At the GGA-PBEsol level, a neutral Ga vacancy (site 2 of 3) in ZrCu6Ga6 (space group C2/m) (26-atom cell) shows an electronic density of states near the Fermi level (within about 0.4 eV) of 0.332 states/eV per atom. According to BEEF-vdW, an As atom occupying a Si lattice site (next to 5 Hf, 3 Pd and 1 Si) in PdHf2Si2 (space group C2/m, No. 12) (1 in 12) has an electronic density of states near the Fermi level (within about 0.4 eV) of 0.426 states/eV per atom. According to GGA-PBEsol, AgV2Zr3 (space group P4/mmm, No. 123) has an average volume per atom of 18.2 A^3/atom. According to r²SCAN, a Se atom occupying a Si lattice site in K2NiF4-type Ca2SiO4 (1 in 5) has an energy of substitution of 9.11 eV.